Computed values

Crystal, Functional, Interface energy [J/m²]
ScGa/AlGaAs2(001) stack, r²SCAN, -0.54